r2SCAN predicts that Cu2PtSc3O6 (P-3m1) has an intermediate principal plasma energy normalized to the largest of 1, a solar-weighted absorptance of a planar surface of 77 %, a luminous transmittance in daylight (10 nm film) of 77 %, a localized surface plasmon resonance quality factor −ε1/ε2 at 633 nm of 0.00, a 633 nm reflectivity of 17 % and a ΔR between polarizations at 633 nm of 1 points. r2SCAN gives Ca7Bi3O2 (Cmmm) an intermediate principal plasma energy normalized to the largest of 0.86, a solar-weighted absorptance of a planar surface of 68 %, a luminous transmittance in daylight (10 nm film) of 48 %, a localized surface plasmon resonance quality factor −ε1/ε2 at 633 nm of 0.00, a 633 nm reflectivity of 30 % and a ΔR between polarizations at 633 nm of 8 points. r2SCAN predicts that Nb5Te4 (I4/m) has an intermediate principal plasma energy normalized to the largest of 0.79, a solar-weighted absorptance of a planar surface of 47 %, a luminous transmittance in daylight (10 nm film) of 27 %, a localized surface plasmon resonance quality factor −ε1/ε2 at 633 nm of 0.00, a 633 nm reflectivity of 49 % and a ΔR between polarizations at 633 nm of 7 points. r2SCAN gives MgCuGa2 (P42/mnm) an intermediate principal plasma energy normalized to the largest of 1, a solar-weighted absorptance of a planar surface of 21 %, a luminous transmittance in daylight (10 nm film) of 16 %, a localized surface plasmon resonance quality factor −ε1/ε2 at 532 nm of 0.92, a 532 nm reflectivity of 74 % and a ΔR between polarizations at 532 nm of 1 points. r2SCAN gives K6O (P63/m) an intermediate principal plasma energy normalized to the largest of 0.97, a solar-weighted absorptance of a planar surface of 31 %, a luminous transmittance in daylight (10 nm film) of 90 %, a localized surface plasmon resonance quality factor −ε1/ε2 at 633 nm of 2.14, a 633 nm reflectivity of 65 % and a ΔR between polarizations at 633 nm of 10 points. r2SCAN predicts that SrLa3Te4 (Pm-3m) has an intermediate principal plasma energy normalized to the largest of 1, a solar-weighted absorptance of a planar surface of 60 %, a luminous transmittance in daylight (200 nm film) of 9 %, a localized surface plasmon resonance quality factor −ε1/ε2 at 555 nm of 0.00, a 555 nm reflectivity of 8 % and a ΔR between polarizations at 555 nm of 0 points. r2SCAN predicts that VO2(B) (C2/m) has an intermediate principal plasma energy normalized to the largest of 0.34, a solar-weighted absorptance of a planar surface of 73 %, a luminous transmittance in daylight (10 nm film) of 78 %, a localized surface plasmon resonance quality factor −ε1/ε2 at 633 nm of 0.00, a 633 nm reflectivity of 19 % and a ΔR between polarizations at 633 nm of 27 points. r2SCAN gives Li2Cu5Zn5 (P3m1) an intermediate principal plasma energy normalized to the largest of 1, a solar-weighted absorptance of a planar surface of 16 %, a luminous transmittance in daylight (10 nm film) of 54 %, a localized surface plasmon resonance quality factor −ε1/ε2 at 532 nm of 3.01, a 532 nm reflectivity of 83 % and a ΔR between polarizations at 532 nm of 4 points. r2SCAN predicts that Cu37Ga9Si6 (P3) has an intermediate principal plasma energy normalized to the largest of 1, a solar-weighted absorptance of a planar surface of 32 %, a luminous transmittance in daylight (10 nm film) of 23 %, a localized surface plasmon resonance quality factor −ε1/ε2 at 633 nm of 0.48, a 633 nm reflectivity of 65 % and a ΔR between polarizations at 633 nm of 8 points. r2SCAN predicts that Cs6Pt7Ge7 (P-6) has an intermediate principal plasma energy normalized to the largest of 1, a solar-weighted absorptance of a planar surface of 50 %, a luminous transmittance in daylight (10 nm film) of 60 %, a localized surface plasmon resonance quality factor −ε1/ε2 at 633 nm of 0.46, a 633 nm reflectivity of 47 % and a ΔR between polarizations at 633 nm of 45 points. r2SCAN predicts that ordered Cd0.5Zn0.5Ga (P42/mnm) has an intermediate principal plasma energy normalized to the largest of 0.78, a solar-weighted absorptance of a planar surface of 22 %, a luminous transmittance in daylight (10 nm film) of 11 %, a localized surface plasmon resonance quality factor −ε1/ε2 at 532 nm of 0.95, a 532 nm reflectivity of 77 % and a ΔR between polarizations at 532 nm of 4 points. r²SCAN+rVV10 predicts that Ag2HgGeTeSe3 (Cm) (remark: only rough, in a semimetal) has an intermediate principal plasma energy normalized to the largest of 0.52.